Calculated properties

AlO3V (R3c) by DFT-r2SCAN → magnetic moment 0.4 μB per atom
GeO6Ti2 (P321) by DFT-r2SCAN → magnetic moment 0.0 μB per atom
NiTe3 (Pnnm) by r2SCAN+rVV10 → magnetic moment 0.0 μB per atom
CsCu4Sn2 (R-3m) by r2SCAN+rVV10 → magnetic moment 0.0 μB per atom
GeHgO6Te (P312) by r2SCAN+rVV10 → magnetic moment 0.0 μB per atom
CdS2 (Pbca) by r2SCAN+rVV10 → magnetic moment 0.0 μB per atom
Rh2Pd5Au6Hg2Cd12 (Cmmm) by DFT-PBEsol → magnetic moment 0.0 μB per atom
Ag5As12InO48Pb3Zn8 (C2) by DFT-r2SCAN → magnetic moment 0.0 μB per atom